{"compound": "gaseous VO2Br", "system": "name: bromodioxovanadium", "method": "r2SCAN-D4//ωB97X-D3(BJ)", "remark": "not checked against measurements", "vertical ionization energy [eV]": 10.84, "adiabatic ionization energy [eV]": 10.65, "vertical electron affinity [eV]": 2.55, "adiabatic electron affinity [eV]": 2.91}
{"compound": "transition state for gas-phase ligand exchange between MoO2Cl2 and Al(CH3)3 to give MoO2(CH3)Cl and Al(CH3)2Cl", "system": "singlet PES", "method": "ωB97X-D3(BJ)", "Al-Cl distance (forming bond) [Å]": 4.31, "Al-Cl Mayer bond order (forming bond)": 0.00}
{"compound": "(0001) surface of β-Si3N4 with NH2 and NH coverages of 6.0 and 6.0 nm⁻²", "system": "Cl atom (in Cl2H2NZr; bonded to Zr; accepting an H bond from N; Cl-Zr 2.52 Å) of the adsorbed product of the step N-ZrCl3* + NH3 → N-ZrCl2(NH2)* + HCl (earlier: ZrCl4 binds at N-H and loses Cl as HCl), areal coverage of 0.67 per square nanometer", "method": "PBEsol ΔSCF on r2SCAN+rVV10 geometries", "remark": "its lab check passed, but had no case like this; the product may have lower forms", "core-level Cl 2p3/2 binding energy (from the vacuum level of the adsorbate-free surface, calibrated to one measured line) [eV]": 201.95}
{"compound": "electron-induced heterolytic cleavage AlCl3(CO) → AlCl2(CO)⁺ + Cl⁻ in the gas phase", "method": "r2SCAN-D4//ωB97X-D3(BJ)", "remark": "not checked against measurements", "thermochemical threshold energy at 0 K [eV]": 8.56}
{"compound": "WCl3⁻ + S dissociation channel of isolated WSCl3⁻", "method": "ωB97M-V//ωB97X-D3(BJ)", "remark": "not checked against measurements", "dissociation energy at 0 K [eV]": 5.54}
{"compound": "Sc-doped wurtzite GaN with Sc on 16.7% of cation sites", "system": "(0001) layer biaxially strained by +3%, one quasi-random Ga40Sc8N48 structure, one polar domain", "method": "DFT-LDA", "remark": "not checked against measurements", "piezoelectric constant e33 [C/m²]": 1.99, "piezoelectric constant e31 [C/m²]": -0.30, "piezoelectric constant e15 [C/m²]": -0.15, "piezoelectric constant e31,f of a clamped film [C/m²]": -1.15}
{"compound": "H-passivated GaP(001) with a 2×2 reconstruction", "system": "reaction GaCH3(g) + H* → GaH(CH3)* (insertion in a surface bond) at a surface P atom, one H atom per surface dimer, 1.18 nm² supercell", "method": "RPBE//r2SCAN+rVV10", "remark": "not checked against measurements", "activation barrier (from the adsorbed state) [eV]": 0.46, "transition-state energy (relative to the separated reactants) [eV]": 0.37, "reverse barrier [eV]": 1.25}
{"compound": "gas-phase dissociative electron attachment e⁻ + Ga(tBu)2 → Ga(tBu) + tBu⁻", "method": "B2GP-PLYP-D3(BJ)//ωB97X-D3(BJ)", "remark": "not checked against measurements", "thermochemical threshold energy at 0 K [eV]": 1.16}
{"compound": "an interstitial O2 molecule in amorphous In-Ga-Zn oxide (In:Ga:Zn = 3:1:2)", "system": "at a site beside a void where it rests at charge 0 as a triplet O2 molecule, with O bonded to In at 2.64 Å, and O bonded to In at 2.53 Å, In at 2.59 Å, Fermi level at the conduction band minimum, against O2 gas", "method": "DFT (r2SCAN)", "remark": "a learned potential made the glass; not checked against measurements, and a related check on crystals missed; without dispersion; one site in one model", "formation energy (charge 0) [eV]": 1.48, "formation energy (charge -1) [eV]": 0.77, "formation energy (charge -2) [eV]": -0.15}
{"compound": "gas-phase reaction GaMe2(SiH3) → GaMe(SiH3) + Me", "method": "a collision-limit estimate on ωB97M-V//PBE0-D3(BJ)", "remark": "not checked against measurements", "log10 of an upper bound on the high-pressure rate constant in s⁻¹ (200 °C)": -16.1, "log10 of an upper bound on the high-pressure rate constant in s⁻¹ (300 °C)": -10.2, "log10 of an upper bound on the high-pressure rate constant in s⁻¹ (400 °C)": -6.0}
{"compound": "polar orthorhombic (Pca21) ZrO2 with Te on 12.5% of the cation sites", "system": "stress-free, one quasi-random Zr28Te4O64 cell", "method": "DFT-LDA", "remark": "not checked against measurements", "lattice constant a [Å]": 5.263, "lattice constant b [Å]": 5.046, "lattice constant c [Å]": 5.045}
{"compound": "amorphous SiO2 with 4.1 OH/nm²", "system": "reaction O-H* + TiCl4 → O-TiCl3* + HCl at a full inhibitor layer of bis(dimethylamino)dimethylsilane (bound by SiMe2(NMe2)2 + H* → SiC4H12N* + C2H7N; 2.1 per nm²), surface cell area 1.45 nm²", "method": "HSE06-D3(BJ)//r2SCAN+rVV10", "remark": "not checked against measurements; one patch of a glass that a learned potential made; the slab has a lower form", "transition-state energy (relative to the separated reactants) [eV]": -0.02, "activation barrier (from the adsorbed state) [eV]": 0.63, "reaction energy (from the separated reactants to the adsorbed products) [eV]": -0.25, "reaction energy (from the separated reactants to the separated products) [eV]": -0.20}
{"compound": "Cu (111), bare", "system": "1-hexene adsorbed, in-plane cell area 0.88 nm², pressure of the gas 10 Pa", "method": "transition-state theory on optB88-vdW//r2SCAN+rVV10", "remark": "not checked against measurements", "log10 of the equilibrium fractional coverage by the intact molecule, ignoring reactions (250 °C)": -6.4}
{"compound": "clean bixbyite Y2O3(111)", "system": "etch step HF(g) → F (on 3 Y) + H (on 1 O) (HF splitting its H-F bond, starting over Y and O), 1.94 nm² supercell", "method": "HSE06-D3(BJ)//r2SCAN+rVV10", "remark": "not checked against measurements", "reaction energy (from the separated reactants to the product) [eV]": -2.92}
{"compound": "diamond cubic Si", "space_group": "Fd-3m", "system": "vacancy on Si's site, charge +2", "method": "DFT (r2SCAN)", "remark": "a lower structure may have been missed; this charge state may not be the stable one", "distance from the vacant site to Si (the 4 nearest Si) [Å]": 2.39}
{"compound": "gaseous W(NO)", "system": "name: nitrosyltungsten", "method": "ωB97M-V//ωB97X-D3(BJ)", "remark": "a ground state's spin is unsure; spin-contaminated", "O 2p share of the orbital emptied by vertical ionization [%]": 51, "W 5d share of the orbital emptied by vertical ionization [%]": 26, "N 2p share of the orbital emptied by vertical ionization [%]": 21, "root-mean-square radius of the orbital emptied by vertical ionization [Å]": 1.5}
{"compound": "amorphous oxide with a metal composition of In:Ga:Zn = 4:1:1", "system": "O atom (bonded to 3 In; 3.66 Å from the defect) at interstitial H (charge -1; as a hydroxyl; nearest metals Ga at 2.3 Å, In at 2.4 Å, In at 2.6 Å, Zn at 2.7 Å and In at 2.7 Å)", "method": "DFT (r2SCAN)", "remark": "not checked against measurements; a learned potential made the glass; metals trap two of the electrons, and in HSE06 such forms are almost never as stable as charge +1; without the cell's charged background, about 0.2 eV higher per unit of positive charge; with the core hole its sign may differ", "initial-state O 1s binding-energy shift (relative to its element's mean in the defect-free film) [eV]": -0.31, "initial-state O 1s binding-energy shift (relative to the same atom without the defect) [eV]": 0.12}
{"compound": "m-phase HfO2(010) film between TiN(001) contacts", "system": "Ti atom (bonded to 5 N at 2.01 to 2.24 Å and 1 O at 2.19 Å; in the electrode's outer plane) in a stack", "method": "LAK ΔSCF on r2SCAN geometries", "remark": "atoms' shifts narrowly missed their lab check; one small model of the interface; the stack has a lower, rebuilt form", "core-level Ti 2p3/2 binding energy (from the Fermi level, calibrated to one measured line) [eV]": 455.02, "core-level Ti 2p binding-energy shift (relative to the mean line inside the electrode) [eV]": 0.05}
{"compound": "Hf0.5Zr0.5O2 (polar orthorhombic, No. 29) doped with V on 12.5% of cation sites and N on 6.25% of anion sites", "system": "relaxed lattice parameters and positions (zero stress), one Hf14Zr14V4O60N4 SQS, no configurational averaging", "method": "r2SCAN+rVV10", "mean Born effective charge of V [e]": 4.67, "mean Born effective charge of Hf [e]": 5.35, "mean Born effective charge of Zr [e]": 5.43, "mean Born effective charge of O [e]": -2.67, "mean Born effective charge of N [e]": -2.36}
{"compound": "bare W(110) versus amorphous Si3N4 with 4.3 NH2 and 4.3 NH per nm²", "system": "initial uptake of (diisopropylamino)silane after the inhibitor aniline (100 Pa; a full layer wherever it stays), precursor at 10 Pa", "method": "transition-state theory on rev-vdW-DF2//r2SCAN+rVV10 (no better than guessing on published processes)", "remark": "this method missed its lab check on sticking probabilities; first steps on ideal surfaces, not a film's selectivity; one patch of a glass that a learned potential made; the slab has a lower form; this approach missed its lab check on selectivity; uptake on Si3N4 may be too low; uptake on W(110) may be too high", "log10 of the uptake rate on W(110) over that on Si3N4 (150 °C)": 13.3, "log10 of the uptake rate on W(110) over that on Si3N4 (250 °C)": 12.0, "log10 of the uptake rate on W(110) over that on Si3N4 (350 °C)": 11.1}
{"compound": "electron-induced heterolytic cleavage SbO2Br → SbOBr⁺ + O⁻ in the gas phase", "method": "CCSD(T)//ωB97X-D3(BJ)", "remark": "not checked against measurements", "thermochemical threshold energy at 0 K [eV]": 10.87}
{"compound": "Mo (110), bare", "system": "reaction MoO2(acac)2 → MoO(acac)2* + O* (MoO2(acac)2 = bis(acetylacetonato)dioxomolybdenum) at a full inhibitor layer of acetic acid (bound by AcOH → C2H3O* + O* + ½ H2; 3.9 per nm²), in-plane cell area 1.54 nm², pressure of the gas 10 Pa", "method": "transition-state theory on optB88-vdW//r2SCAN+rVV10", "remark": "not checked against measurements; other bonds change too; the product can fall back, so it assumes a further step that takes 1 s; with estimated vibrations", "log10 of the net rate per site in s⁻¹, ignoring competing reactions (150 °C)": 3.7, "log10 of the net rate per site in s⁻¹, ignoring competing reactions (250 °C)": 3.0, "log10 of the net rate per site in s⁻¹, ignoring competing reactions (350 °C)": 2.5}
{"compound": "isolated neutral Xe–Xe atom pair", "system": "lowest-energy state found, separate α and β spatial orbitals", "method": "scalar-relativistic r2SCAN", "expectation value of S² (1.4 Å apart)": 2.00, "expectation value of S² (1.5 Å apart)": 2.00, "expectation value of S² (1.6 Å apart)": 2.00, "expectation value of S² (1.8 Å apart)": 2.00, "expectation value of S² (2 Å apart)": 0.00, "expectation value of S² (2.2 Å apart)": 0.00}
{"compound": "cleavage of the Si–N bond of the silicon nitride cluster model Si(OH)3-N(SiH3)2 by HF in aqueous solution", "system": "3 additional explicit water molecules, 1 M etchant, associative mechanism", "method": "ωB97M-V/SMD//B3LYP-D4", "remark": "this method missed its lab check; the change with temperature is unreliable; ωB97M-V's Si-N barriers are far below those from measured etch rates", "Gibbs energy barrier at 80 °C (largest rise from the reactants or any minimum reached first) [kJ/mol]": 74.0, "log10 of the Eyring rate per bond in s⁻¹ (80 °C, 1 mol/L of etchant)": 1.9}